| crystal | symmetry | case | method | valence band maximum below the vacuum level [eV] |
|---|---|---|---|---|
| (10-11) In7Te10 surface | R32, no. 155 | terminated by InTe1.5 (out of In2Te2) over Te, from the bulk band edges | r2SCAN+rVV10 | 5.5 |
| (11-20) Sr7CaPt2O12 surface | R32, no. 155 | terminated by 2 Sr over 2 O, from the bulk band edges | DFT-HSE06 | 4.2 |